DFT results

amorphous InGaZnO4 of low density (5.53 g/cm³), Zn atom (bonded to 4 O; 3.61 Å from the defect) at interstitial H (charge +1; as a hydroxyl; nearest metals In at 2.6 Å, In at 2.6 Å, In at 2.7 Å, Ga at 2.8 Å and Ga at 2.8 Å)
functional: r2SCAN
remark: not checked against measurements; a learned potential made the glass; includes a lasting rearrangement of the glass; without the cell's charged background, about 0.2 eV higher per unit of positive charge; with the core hole its sign may differ
initial-state Zn 1s binding-energy shift (relative to its element's mean in the defect-free film): 0.20 eV
initial-state Zn 1s binding-energy shift (relative to the same atom without the defect): -0.06 eV